Task: estimate the HSE result for tetragonal SrRu$_2$Ge$_2$ in I4/mmm.
Answer: density of states within about 0.4 eV of the Fermi level 0.286 states/eV per atom

Q: What does HSE give for orthorhombic Ta$_5$WMo$_6$ in Immm?
A: The density of states within about 0.4 eV of the Fermi level is 0.519 states/eV per atom.

Task: estimate the vdW-DF3-opt1 result for tetragonal La$_5$InTe$_4$ in I4/m.
Answer: density of states within about 0.4 eV of the Fermi level 0.538 states/eV per atom

Task: estimate the GGA-PBEsol result for Ti substituting for Co in Heusler MnCo2Si in Fm-3m (1 in 16) (remark: doubtful).
Answer: density of states within about 0.4 eV of the Fermi level 0.505 states/eV per atom, spin polarisation near the Fermi level 32.88 %, net spin moment of the cell 35.69 μB and largest spin moment on one atom 2.850 μB